Simulation summary

r2SCAN gives Sc5Sn3 (space group P63/mcm) an interband ε2 (0.5 eV) of 27, an interband ε2 (0.75 eV) of 21, an interband ε2 (1 eV) of 20, an interband ε2 (1.25 eV) of 22, an interband ε2 (1.5 eV) of 28 and an interband ε2 (2 eV) of 20.
r²SCAN+U gives Li5VO4F (space group Cc) a mean Bader charge (Li) of 0.90 e, a mean Bader charge (V) of 2.07 e, a mean Bader charge (O) of -1.41 e and a mean Bader charge (F) of -0.93 e.